A C atom (in C7H11NZr; bonded to 3 H and N; one of 2 alike) of the adsorbed product of the step O-H* + O-Zr(C5H5)(NMe2)2* → (O)2Zr(C5H5)(NMe2)* + HNMe2 (earlier: ZrCp(NMe2)3 binds at O-H and loses NMe2 as HNMe2) on amorphous SiO$_2$ with 4.1 OH groups/nm² (coverage = 0.69/nm2) was studied in PBEsol ΔSCF on r2SCAN+rVV10 geometries (remark: its lab check passed, but had no case like this; one small patch, and a learned potential made the glass; the surface is metastable, as it has a lower form; the product may have lower forms), where its core-level C 1s binding energy (from the vacuum level of the adsorbate-free surface, calibrated to one measured line) equals 291.23 eV.